According to PBEsol0, MgPbS<sub>4</sub>SnZn (space group P2/m) has a computed bandgap energy of 0.97 eV.
According to DFT-PBEsol, Cl<sub>4</sub>CuLi<sub>3</sub> (space group R3m) has a lowest zone-centre optic mode frequency (negative when imaginary) of 33.69 1/cm, a ⟨ε<sub>∞</sub>⟩ of 3.056 and a directionally averaged long-wavelength refractive index of 1.748.
According to hybrid DFT (HSE06), Cd<sub>3</sub>S<sub>2</sub>Se<sub>4</sub>Sn<sub>3</sub> (space group P-3m1) has a computed bandgap energy of 0.00 eV.
According to Hartree-Fock, AlLuO<sub>6</sub>W (space group P312) has a computed bandgap energy of 12.77 eV.